Computed values

| compound | space group | theory | result |
|---|---|---|---|
| Gd3Y13O24 | P1 | DFT (r2SCAN) | O 2p electron count per atom (filled states) 4.9; barycentre of the filled part of the O 2p band referenced to the valence band edge E_v -1.45 eV |
| C₂₄H₁₈N₆O₂ | P1̄ | r2SCAN with spin–orbit coupling | valence-band spin splitting 0.00 meV; valence-band spin-splitting coefficient α 0.00 eV Å; energy separation of the spin-split conduction bands 0.00 meV; spin-splitting parameter α of the conduction band 0.00 eV Å |